According to RPBE ΔSCF on r²SCAN+rVV10 geometries, an N atom (bonded to 2 H and C, and to Mo of the surface) of intact adsorbed aniline on bare Mo(110) surface (surface coverage 0.89 nm⁻²) (remark: not checked against measurements) has a core-level N 1s binding-energy shift (relative to N bonded to 2 H and C in gaseous aniline, after adding the adsorbate-free surface's work function) of -0.27 eV.